Q: What does DFT (r2SCAN) give for Sc4HfN4 [I4/m]?
A: The interband imaginary permittivity ε″ at 3 eV is 4.1 and the interband imaginary permittivity ε″ at 5 eV is 5.3.